First-principles data

compound	symmetry	functional	compression modulus [GPa]
Hg3Zn3Te4Se2	Cm	PET-MAD-S 1.6 (machine-learned potential)	45
In5AsSb4	R3m	MACE-MPA-0 (machine-learned potential)	42
Ga2Al3AsSb4	Imm2	GGA-PBE	50
Na2LiCo3O6	C2/m	PET-OMAD-S (machine-learned potential)	142
L12 PdPt3	-	MACE-MPA-0 (machine-learned potential)	227
CdPb3Sn2S6	Pm	PET-MAD-S 1.6 (machine-learned potential)	43
Li4Ag4S3O	Imm2	SevenNet-0 (machine-learned potential)	36
MgCoTi2O6	R3	rigid-ion Morse (force field)	161